Computed values

Compound, Symmetry, System, Functional, Result
rhombohedral KScSTe, R3m, "(112̄0) surface plane, 8.1 Å slab", PBE, electron affinity 2.8 eV
triclinic KNaLi₆Pb₂O₈, P1, -, MACE-MPA-0 (machine-learned potential), elastic Debye temperature 352.5 K